r2SCAN + SOC run on C₂₈H₁₆N₄O₂S₂ (No. 2) finished: spin-splitting energy ΔE (VB) = 0.00 meV, α (VB spin splitting) = 0.00 eV Å, conduction-electron spin splitting = 0.00 meV, coefficient α of the linear-in-k spin splitting in the conduction band = 0.00 eV Å
r2SCAN + SOC run on Zn2SnTa2O8 (C2/c) finished: spin-splitting energy ΔE (VB) = 0.00 meV, α (VB spin splitting) = 0.00 eV Å, conduction-electron spin splitting = 0.00 meV, coefficient α of the linear-in-k spin splitting in the conduction band = 0.00 eV Å
r2SCAN + SOC run on CsCO₂N₄ (No. 2) finished: spin-splitting energy ΔE (VB) = 0.00 meV, α (VB spin splitting) = 0.00 eV Å, conduction-electron spin splitting = 0.00 meV, coefficient α of the linear-in-k spin splitting in the conduction band = 0.00 eV Å
r2SCAN + SOC run on TlScSiS₄ (No. 11) finished: spin-splitting energy ΔE (VB) = 0.00 meV, α (VB spin splitting) = 0.00 eV Å, conduction-electron spin splitting = 0.00 meV, coefficient α of the linear-in-k spin splitting in the conduction band = 0.00 eV Å
r2SCAN + SOC run on NaBiMoO4(SO4) (I-4) finished: spin-splitting energy ΔE (VB) = 0.00 meV, conduction-electron spin splitting = 450 meV
r2SCAN + SOC run on LiTcO₂F₄ (No. 113) finished: spin-splitting energy ΔE (VB) = 2 meV, conduction-electron spin splitting = 0.00 meV
r2SCAN + SOC run on CsBrF (No. 139) finished: spin-splitting energy ΔE (VB) = 0.00 meV, α (VB spin splitting) = 0.00 eV Å, conduction-electron spin splitting = 0.00 meV, coefficient α of the linear-in-k spin splitting in the conduction band = 0.00 eV Å
r2SCAN + SOC run on Cs₃LaI₆ (No. 84) finished: spin-splitting energy ΔE (VB) = 0.00 meV, α (VB spin splitting) = 0.00 eV Å, conduction-electron spin splitting = 0.00 meV, coefficient α of the linear-in-k spin splitting in the conduction band = 0.00 eV Å
r2SCAN + SOC run on Al₂Ge₂O₇ (No. 14) finished: spin-splitting energy ΔE (VB) = 0.00 meV, α (VB spin splitting) = 0.00 eV Å, conduction-electron spin splitting = 0.00 meV, coefficient α of the linear-in-k spin splitting in the conduction band = 0.00 eV Å
r2SCAN + SOC run on CaCd₂P₂ (No. 164) finished: spin-splitting energy ΔE (VB) = 0.00 meV, α (VB spin splitting) = 0.00 eV Å, conduction-electron spin splitting = 0.00 meV, coefficient α of the linear-in-k spin splitting in the conduction band = 0.00 eV Å
r2SCAN + SOC run on Fr₂TeO₂F₄ (No. 12) finished: spin-splitting energy ΔE (VB) = 0.00 meV, α (VB spin splitting) = 0.00 eV Å, conduction-electron spin splitting = 0.00 meV, coefficient α of the linear-in-k spin splitting in the conduction band = 0.00 eV Å
r2SCAN + SOC run on Y2SiCl2 (P-3m1) finished: spin-splitting energy ΔE (VB) = 0.00 meV, α (VB spin splitting) = 0.00 eV Å, conduction-electron spin splitting = 0.00 meV, coefficient α of the linear-in-k spin splitting in the conduction band = 0.00 eV Å